First-principles data

We ran r²SCAN on the (010) surface plane of monoclinic Zr2GeO6 (P2/c) and found that its specific surface energy is 1.2 J/m². When the (210) surface of Nb3Ir (Pm-3n) is calculated with r²SCAN, the specific surface energy is 2.8 J/m². When the (011) surface plane of triclinic LuSc22MoSe24S24 (P1) is calculated with r²SCAN, the specific surface energy is 0.2 J/m². When the (120) surface plane of tetragonal HfZr2Ge (P4_2/n) is calculated with r²SCAN, the specific surface energy is 1.8 J/m². When the (203) surface plane of monoclinic Ca3Sc4O9 (C2/m) is calculated with r²SCAN, the specific surface energy is 1.4 J/m². We ran r²SCAN on the (101) surface plane of scheelite-type LaAsO4 and found that its specific surface energy is 1.0 J/m². We ran r²SCAN on the (112) surface of AgCu2VTe4 (P-42m) (remark: may be polar) and found that its specific surface energy is 0.5 J/m². We ran r2SCAN+U on the (001) surface plane of triclinic Mg4NiV3P16O48 (P-1) (remark: may be polar) and found that its specific surface energy is 0.9 J/m².